First-principles data

Task: estimate the GFN1-xTB (tight binding) result for Al1 Ga5 N6 (space group No. 146).
Answer: lowest Γ-point phonon frequency excluding acoustic modes (imaginary reported as negative) 99.22 cm⁻¹

Q: What does DFT (PBEsol) give for Co8 Nb2 Ta1 Ti1 (space group No. 160)?
A: The average DOS within approximately ±0.4 eV of the Fermi level is 1.436 states/eV per atom.

Q: What does r²SCAN+D3(BJ) give for AlP (space group Pa-3) (on the lattice of AlAs)?
A: The bulk elastic modulus is 53 GPa.
As measured, unstrained AlP (F-43m) has a bulk modulus of 95 GPa.

Task: estimate the HSE06@PBE result for SnGeSi2O8 (space group P1) (+1% biaxial strain in the (001) plane).
Answer: calculated VBM–CBM gap 4.87 eV

Q: What does PET-MAD-S 1.6+D3(BJ) (machine-learned potential) give for ZnSiN2 (zinc silicon nitride) (space group No. 160) ((0001) plane strained biaxially by +1.6%)?
A: The strain-induced change in total energy is 6.714 meV atom⁻¹ and the mean in-plane stress (negative in compression) is 6.451 GPa.

Task: estimate the PET-MAD-S 1.6 (machine-learned potential) result for Ge1 O6 Si2 (space group No. 21) (under biaxial strain of +2% in the (010) plane, other dimensions fixed).
Answer: strain-induced change in total energy 10.56 meV atom⁻¹ and mean in-plane stress (negative in compression) 5.606 GPa

Q: What does PBE+D2 give for Al1 B5 P6 (space group No. 38)?
A: The average DOS within approximately ±0.4 eV of the Fermi level is 0.061 states/eV per atom.

Task: estimate the revPBE result for Cu1 In1 (space group No. 166) (remark: doubtful).
Answer: ⟨vF⟩ 10.55 10⁵ m/s

Task: estimate the HSE06@PBE result for MgZnF4 (space group Cmmm) (-2.25% biaxial strain in the (001) plane).
Answer: calculated smallest direct gap 7.895 eV

Task: estimate the DFT (PBEsol) result for Ge9 Si2 Sn1 (space group No. 156) ((0001) plane strained biaxially by -2.4%).
Answer: V/N 22.5 Å^3/atom

Task: estimate the DFT (PBEsol) result for ordered Ge2.5Si0.5N4 (space group No. 82) ((001) plane strained biaxially by +1.2%).
Answer: calculated VBM–CBM gap 2.10 eV

Q: What does DFT (PBE) give for B2 YMg (space group Pm-3m)?
A: The average DOS within approximately ±0.2 eV of the Fermi level is 1.257 states/eV per atom, the ⟨vF⟩ is 2.956 10⁵ m/s, the direction-averaged Drude plasma frequency is 3.850 eV and the orientationally averaged ρλ figure of merit is 11.43 10⁻¹⁶ Ω m².

Q: What does PBE+U give for Mn3NF12 (space group Im-3m)?
A: The formation energy from the elements is -1.98 eV atom⁻¹.

Task: estimate the BLYP+U result for Bi1 Cl1 Mn1 S2 (space group No. 12) ((001) plane strained biaxially by +3%).
Answer: largest on-site spin moment 4.599 μ_B

Task: estimate the DFT (PBE) result for As2 H2 Ni2 O10 Pb1 (space group No. 12) (at the lattice parameters of H2PbRu2As2O10).
Answer: mean nearest-neighbor separation 1.638 Å and mean Ni-site bond distance (CN = 6) 2.019 Å

Q: What does revPBE+D3(BJ) give for Ga4 N1 P3 (space group No. 115)?
A: The directionally averaged hole effective mass (harmonic mean) is 0.198 m₀.

Q: What does CHGNet 0.3.0 (machine-learned potential) give for Ga1 In1 N4 Sc2 (space group No. 160) ((0001) plane strained biaxially by -1.5%)?
A: The V/N is 14.0 Å^3/atom.

Q: What does DFT (r2SCAN) give for a two-dimensional (2D) nanosheet of GaTe (gallium monotelluride) (isotropic in-plane strain of -1%)?
A: The calculated smallest direct gap is 2.478 eV.

Q: What does SevenNet-0 (machine-learned potential) give for ordered V3Sn0.5Ge0.5 (space group No. 200)?
A: The Hill shear modulus is 48.42 GPa, the E_Hill is 132.2 GPa, the second-order elastic constant C11 is 220.3 GPa, the second-order elastic constant C12 is 134.2 GPa and the second-order elastic constant C44 is 52.35 GPa.

Q: What does DFT (PBE) give for Al1 As1 In2 P2 (space group No. 119)?
A: The lowest Γ-point phonon frequency excluding acoustic modes (imaginary reported as negative) is 54.71 cm⁻¹.

Task: estimate the SevenNet-0 (machine-learned potential) result for Ge1 Si5 (space group No. 119) ((001) plane strained biaxially by -2.25%) (remark: without LO-TO splitting).
Answer: highest optical phonon frequency at Γ 404 cm⁻¹

Q: What does DFT (PBEsol) give for O3 Sn1 Zr1 (space group No. 160) ((0001) plane strained biaxially by +0.5%)?
A: The lowest Γ-point phonon frequency excluding acoustic modes (imaginary reported as negative) is 135.1 cm⁻¹, the direction-averaged optical dielectric constant is 5.989, the isotropically averaged refractive index n(λ → ∞) is 2.447 and the double refraction (ne − no) is -0.105.

Q: What does DFT (PBEsol) give for LuCuNBr (space group P3m1)?
A: The V/N is 17.7 Å^3/atom.

Task: estimate the DFT (LDA) result for a two-dimensional (2D) nanosheet of BN (boron nitride) (isotropic in-plane strain of +1%).
Answer: lowest Γ-point phonon frequency excluding acoustic modes (imaginary reported as negative) 828.5 cm⁻¹